Mo4Cu2O13 [P-1, #2], (110) facet by r²SCAN => valence band maximum below the vacuum level 6.56 eV
AlY4LiSi2 [I4/mcm, #140] by GGA-PBEsol => modulus of rigidity (G) 34 GPa, E-modulus 87 GPa
Ba12Zn11PdZr2S28 [P1], (10-1) surface by r²SCAN => surface energy σ 0.58 J m⁻²
Zr7NiTe14 [P3, #143] by r²SCAN => calculated density 6.19 g/cm³, energy above the convex hull of competing phases 16 meV per atom, cohesive energy (E_coh) 4.47 eV per atom, density of states at the Fermi energy 0.17 per eV per atom
Bi4CoMn4 [C2/m, #12] by r²SCAN => calculated density 9.38 g/cm³, cohesive energy (E_coh) 2.97 eV per atom, density of states at the Fermi energy 0.401 per eV per atom
Mg4ZrS5 [P63/mmc] by r²SCAN => atomic volume 17.6 Å3/atom
SnTi3Pb2Ba6O18 [Cm, #8] by r²SCAN => net magnetization 0.00 μ_B/atom
HfMgO3 [R-3, #148] by HSE06 => calculated smallest direct gap 6.77 eV, calculated E_g (with SOC) 6.72 eV
Ga2Ca4As2Te3 [R-3m, #166] by r2SCAN+rVV10 => formation energy per atom -1.34 eV per atom
NiAg4O [R3m], elements: metals by r²SCAN => minimum anti-site pair energy 2.25 eV
CaBaCs2H6 [Fm-3m, #225] by r2SCAN+U ΔSCF, scaled to measurement => estimated energy of the first Ce³⁺ 4f–5d absorption band 2.23 eV
NdCsTeSe [R3m, #160] by HSE06 (remark: 4f levels left out) => calculated smallest direct gap 2.75 eV, calculated E_g (with SOC) 1.82 eV
WTl2O4 [C2, #5] by HSE06 => calculated energy gap 4.27 eV
AlTa2B6 [P6/mmm, #191] by r²SCAN => formation energy per atom -0.47 eV per atom
Zn2Ca4As2Te3 [P-3m1, #164] by r2SCAN+rVV10 => modulus of rigidity (G) 32 GPa, E-modulus 80 GPa
PrCsS2 [P6_3/mmc, #194], temperature: 300, carriers: electrons, doping: 19 by r²SCAN (remark: 4f levels left out) => best-to-worst-axis S²σ ratio at room temperature from AMSET, at the electron concentration that maximizes the best-axis S²σ 1.3, peak n-type ZT at room temperature with an assumed lattice thermal conductivity 0.39, deformation potential Ξ of the conduction band 3.6 eV, high-frequency dielectric constant ε_∞ used in the AMSET calculation 4.6, AMSET input static dielectric constant ε_0 12.6
NbNi2BO6 [Pnma, #62], (210) facet by r2SCAN+U => H2O adsorption energy (ΔE_ads) at a cationic metal or metalloid center -1.27 eV, CO adsorption energy (ΔE_ads) at a cationic metal or metalloid center -0.75 eV, E_ads(CO) − E_ads(H2O) on a metal or metalloid ion 0.52 eV
ordered Mg0.5Cd0.5Te [R-3m, #166] by r2SCAN+rVV10 => net magnetization 0.00 μ_B/atom
TiMoN2 [P-6m2], dilute O solute by r²SCAN => ΔH_sol(O on N site) -2.24 eV, N-site substitutional solution enthalpy of O at solute saturation 1.35 eV, relaxation volume of O on the N site 0.2 Å^3
SnSr3O [P6_3/mmc, #194] by the study of doping limits (r2SCAN+rVV10, against HSE06's band edges) => upper limit of the Fermi level under n-type doping, measured down from the CBM -0.27 eV, p-type doping limit relative to the valence band maximum -1.06 eV
NiCoMnGe [F-43m, #216] by r²SCAN => calculated density 8.43 g/cm³, energy above the convex hull of competing phases 13 meV per atom, cohesive energy (E_coh) 4.41 eV per atom, density of states at the Fermi energy 0.25 per eV per atom
Al8Nb3Ti [I4/mmm, #139] by a learned potential, on a structure that the potential relaxed and DFT didn't => equilibrium volume V_0 from ML force field relaxation only (no DFT relaxation) 15.99 Å3/atom, energy of formation ΔE_f from a machine-learned interatomic potential at the geometry optimized with that potential rather than DFT -0.399 eV per atom, energy relative to competing phases from a machine-learning potential, on a geometry optimized with the potential but not with DFT 32 meV per atom
ordered BeSe0.5S0.5 [R3m, #160] by HSE06 => formation energy per atom -1.05 eV per atom
YLaB2O6 [P-1, #2], (100) facet by r²SCAN => valence band maximum below the vacuum level 5.66 eV